First-principles data

crystal; case; functional; remark; QTAIM charge of the molecule [e]; r_max (longest bond in the molecule) [Å]; max. atomic displ. (host atoms) [Å]; strain energy E_strain of the host glass [eV]
non-crystalline As2Se3; one CH4 molecule, transition-state structure in one cell's limiting constriction, whose centre lies 2.43 Å from the nearest atom of the undistorted network, shortest contact 2.44 Å from guest H to host Se; r2SCAN+rVV10; "a learned potential made the glass; a lower path may be missing"; -0.03; 1.092; 0.99; 0.62